Computed values

TaW₇ (P4/mmm)
functional: MACE-MPA-0 (machine-learned potential)
bulk modulus K: 358 GPa

ZrCuAl (P-6m2)
functional: DFT-PBEsol
bulk modulus K: 121 GPa